{"formula": "slab model of the orthorhombic Pca21 Hf0.5Zr0.5O2 (111) surface (free-standing, 6 cation layers)", "case": "polar axis c, Hf and Zr in alternate planes, with 1 × (OH⁻ added on the positive face and H⁺ added on the negative face), doped with 2 Y for Hf and 1 O vacancy per 45 Å² cell, dopants in the outermost cation layer at the polarization's positive face", "xc": "one-shot HSE06 on r2SCAN+rVV10 orbitals and geometries", "remark": "not checked against measurements; includes a lasting rearrangement of the host", "ΔE_sol (host + bixbyite Y2O3 → doped host + monoclinic HfO2) [eV per Y]": -0.895}